Calculated properties

MgSc₂SnO₆(101̄0) slab (P3̄m1), 8.7 Å film | LDA (remark: doubtful: it includes the strain energy of another functional's geometry) | surface energy γ 1.08 J m⁻²
Sc₂In₂GaN₅ (R3̄m), neutral Sc vacancy, 30-atom cell, from the pure elements | PET-OMat-S (machine-learned potential) | E_form 8.10 eV
ZnSnO₃ (R32), neutral interstitial Sn, 40-atom cell | DD-r²SCANH (remark: doubtful) | calculated largest Eg near the Fermi energy 2.215 eV [observed: ZnSnO3 (phase not stated): band gap 3.5 eV (1e+20 carriers per cm³)]
Nb3Si2 (P4/mbm) | r2SCAN | average DOS within approximately ±0.4 eV of the Fermi level 0.543 states/eV per atom
Sc5Co2In4 (Pbam), (100) surface, 3.7 Å film | SevenNet-l3i5 (machine-learned potential) | surface energy γ 0.95 J m⁻²
BaSbAsO6 (P312), (11-20) surface, 5.1 Å film | LDA | calculated direct gap Eg,dir 2.653 eV
ZrSe₂ (R3̄m) | TASK | harmonic mean of the directional hole effective masses 0.324 m0
Ta₅Mo₄Ni (P4/mmm) | HSE12s | calculated energy band gap 0.00 eV
PtCu₂(112̄0) slab (P3̄m1), 6.7 Å film | HSE06 (remark: doubtful: it includes the strain energy of another functional's geometry) | surface energy γ 1.79 J m⁻²
InGa3AsBi3 (Amm2) | r2SCAN | mean atomic volume 31.1 Å3/atom
MgRu2Ge2 (I4/mmm) | PBEsol | lowest optical phonon frequency at Γ (imaginary shown as negative) 118.3 cm⁻¹
CsNa2CuO2 (Fmmm) | MS1 | onset of the high-absorption region (α ≥ 10/μm) 3.271 eV | optical reflectance for 589 nm light 12.21 % | 589 nm refractive index 2.074 | extinction coefficient κ (λ = 589 nm) 0.000 | 193 nm refractive index 1.432 | extinction coefficient κ (λ = 193 nm) 1.185